Within MACE-MPA-0+D3(BJ) (machine-learned potential), rhombohedral magnesium zinc oxide (MgZnO2) (space group R3m, No. 160) is found to have a formation energy of -2.20 eV per atom.